Within PET-OMAD-S (machine-learned potential), Al3 Ga3 Ti4 Zn2 (#8) is found to have an aggregate shear-wave velocity V_S of 3.592 km s⁻¹ and a Debye temperature (elastic) of 479.1 K.
Al1 Ga1 S2 Se1 (#9) was studied in GGA-PBEsol, where its aggregate shear-wave velocity V_S equals 2.412 km s⁻¹ and its Debye temperature (elastic) equals 274.5 K.
Mo2 Os2 Ta1 V3 (#224) was studied in SevenNet-l3i5 (machine-learned potential), where its aggregate shear-wave velocity V_S equals 2.045 km s⁻¹ and its Debye temperature (elastic) equals 280.9 K.
Mg2Cd2HgSeTe4 (Cm) was studied in GGA-PBEsol, where its aggregate shear-wave velocity V_S equals 1.555 km s⁻¹, its Debye temperature (elastic) equals 163.0 K and its hole effective mass (harmonic mean over directions) equals 0.200 m_0.